Simulation summary

monoclinic HfO2 (P21/c), Cu on Hf's site, net spin 2 μB at charge -1 and 1 μB at charge -2, in a metastable form at charge -1 by HSE06 + one-dimensional multiphonon theory (remark: the host also self-traps holes; from an extrapolated curve; near or past the s-wave limit, so it only shows fast capture; such values missed their lab check badly, and real capture can be far faster) => direct NMP hole capture cross section, 300 K, charge state -2 8.4e-14 cm², direct NMP hole capture cross section, 150 K, charge state -2 1.8e-13 cm², direct NMP hole capture cross section, 450 K, charge state -2 5e-14 cm², C$_{p}$ (300 K, direct multiphonon capture, defect charge q = -2 before capture) 5.5e-07 cm³/s, activation energy of the hole capture cross section near 300 K for charge state -2 -0.03 eV
β-Si3N4(0001) with 6.0 NH2 and 6.0 NH per nm², after adsorbing 4.0 HF per nm², 1.50 nm² cell by r2SCAN+rVV10 => q_Si from Bader analysis before modification, averaged over surface Si that will bond to 1 added F 3.22 e, average Bader charge on surface Si atoms with 1 added F, after surface modification 3.27 e, avg. Si-N back bond length, surface before modification, intact bonds, surface Si with 1 added F 1.723 Å, average backbond length to N after the modification for surface Si bound to 1 of the added F (intact backbonds only) 1.708 Å
amorphous mixed oxide of indium, gallium and zinc in the atomic proportions 1:2:1, Ga atom (bonded to 5 O at 1.86 to 2.09 Å), non-defective cell, melt-quench realization 1 by HSE06 on r2SCAN geometries (remark: such values missed their lab check; a learned potential made the glass) => NQCC C_Q for Ga-71 24.1 MHz
F occupying the oxygen site in amorphous 3:2:1 In-Ga-Zn oxide, O site coordinated by one Ga (1.88 Å), one Zn (1.98 Å) and two In (2.36, 2.58 Å) in the pristine host, Fermi level at CBM, relative to ½F$_{2}$ and ½O$_{2}$ by HSE06 (remark: a learned potential made the glass; not checked against measurements; one site in one model; includes a lasting rearrangement of the glass) => energy of formation for charge state -1 0.38 eV
BaNiO3-type BaTiSe$_{3}$, r2SCAN-relaxed structure by PBEsol (remark: without dispersion, so weakly bound layers or chains may lie too far apart) => ballistic-limit conductance per cross-sectional area, current crossing the (0001) plane 0.192 ×10¹⁵ S/m², ballistic-limit conductance per cross-sectional area, current crossing the (10$\bar{1}$0) plane 0.0858 ×10¹⁵ S/m², ballistic-limit conductance per cross-sectional area, current crossing the (11$\bar{2}$0) plane 0.0868 ×10¹⁵ S/m², ballistic-limit conductance per cross-sectional area, current crossing the (10$\bar{1}$1) plane 0.160 ×10¹⁵ S/m²
amorphous Al3O3N, one Ar atom, at one cell's bottleneck, in a ring of 6 Al, 2 N and 4 O atoms, centred 0.66 Å from the nearest atom of the undisturbed glass, closest contact Ar to Al 2.27 Å by PBE0-D3(BJ) on r2SCAN+rVV10 geometries (remark: not checked against measurements; a learned potential made the glass; bonds of the glass change) => percolation barrier for permeation through the glass, measured from the free gas 5.45 eV, diffusion barrier (highest point on the lowest-barrier path through the glass, relative to the lowest-energy site) 3.24 eV
one Na atom on free-standing monolayer 1H-MoTe2 with two Te vacancies, one in each face and as close as they can be by rev-vdW-DF2 on r2SCAN+rVV10 geometries (remark: the same calculation in r2SCAN+rVV10 missed its lab check) => binding strength at the deepest site, measured from the isolated atom (positive if bound) 1.76 eV, transition-state energy for penetration relative to the free atom -0.02 eV, energy of the lowest-energy site referenced to the adatom on the pristine sheet -0.93 eV, saddle-point energy for permeation through the sheet, relative to an adatom on the pristine sheet 0.81 eV
MoOCl$_{4}$(ads) → MoCl$_{4}$(ads) + O(ads) on Mo(110) at a B precoverage of 23.2 nm⁻², in-plane cell area 1.12 nm² by optB88-vdW//rev-vdW-DF2 (remark: the same calculation in rev-vdW-DF2 missed its lab check on clean surfaces' barriers; an adsorbed state may be short-lived; an earlier saddle may be higher) => barrier height from the adsorbed reactant to the transition state 0.98 eV
Ta$_{3}$N$_{5}$ (Cmcm), point defect $\mathrm{Fe_{Ta}}$, 4c Wyckoff site, 6 N neighbors, mean distance 2.08 Å by r2SCAN with HSE06 band edges (remark: less sure for a partly filled d or f shell; this method missed its lab check) => transition level (+4/-2) above E$_{v}$ 1.03 eV, transition level (+4/-2) below E$_{c}$ 1.24 eV
amorphous InGaZnO$_{4}$ cooled from the melt at 3 K/ps, In atom (bonded to 5 O; 3.72 Å from the defect) at interstitial H (charge -1; as H on metal; nearest metals Zn at 1.6 Å, Zn at 1.8 Å, Ga at 2.8 Å, Ga at 3.0 Å and In at 3.1 Å) by r2SCAN (remark: such values missed their lab check, which had only other elements; a learned potential made the glass; usually not the lowest form at this charge) => C_Q(¹¹⁵In) 420 MHz, quadrupolar asymmetry parameter η$_{Q}$ 0.24
a Si dangling bond (backed by two Si and one O) near the interface of Al2O3 on Si(001), 0.6 Å into the Si from interface 2, the lower (001) face of Si against Al2O3, total charge +1, reaction: Si-H + H on an anion → bare Si + H2 by HSE06 (remark: one path at one site in one model; this method missed its lab check) => saddle-point energy measured from the separated neutral dangling bond, H$_{2}$ in vacuum and a hole at the valence band maximum of silicon 0.04 eV, FS energy vs. bare neutral DB, H$_{2}$(g) and a hole at the Si VB edge -0.25 eV
dimer-reconstructed Si(100)-(2×1) surface with each dimer atom capped by one F, etch step (*Ge)(*Si)(*SiF)SiF + HF(g) → (*Ge)(*Si)SiF2 + *SiHF (HF breaking the Si-Si dimer bond; Ge in place of one of the site's Si neighbours), surface area of 1.18 nm² per cell by r2SCAN+rVV10 => bond length of the newly formed Si–F bond in the product state 1.59 Å, bond length of the newly formed Si–H bond in the product state 1.48 Å